With r²SCAN+rVV10, we obtain for a zero-bias MIM junction of FE Hf$_{0.5}$Zr$_{0.5}$O$_{2}$(001) (Pca2_1) with W(110) on both sides (8 cation planes thick, ordered alloy, bcc W strained to fit the film, abrupt single-domain model, polarization counted from cubic fluorite, with Hf in place of all the outermost cations at its top interface, polarized away from the top interface, at the interface that the polarization points toward) (remark: not checked against measurements) an areal density of contacts between oxygen in the film and tungsten in the electrode of 8.8 per nm², a shortest contact distance between film O and electrode W atoms of 2.02 Å, an avg. contact length, film O to electrode W of 2.09 Å, an areal density of contacts between zirconium in the film and tungsten in the electrode of 15.1 per nm², a shortest contact distance between film Zr and electrode W atoms of 2.82 Å and an avg. contact length, film Zr to electrode W of 3.25 Å.
With r²SCAN+rVV10, we obtain for a shorted capacitor of polar (Pca21) HfO2 (001) between W(110) electrodes (8 cation planes thick, bcc W strained to fit the film, abrupt single-domain model, polarization counted from cubic fluorite, with 1 O added for each outermost cation at its top interface, polarized away from the top interface, at the interface that the polarization points away from) (remark: not checked against measurements) an areal density of contacts between oxygen in the film and tungsten in the electrode of 35.7 per nm², a shortest contact distance between film O and electrode W atoms of 1.94 Å, an avg. contact length, film O to electrode W of 2.13 Å, an areal density of contacts between hafnium in the film and tungsten in the electrode of 22.9 per nm², a shortest contact distance between film Hf and electrode W atoms of 3.12 Å and an avg. contact length, film Hf to electrode W of 3.65 Å.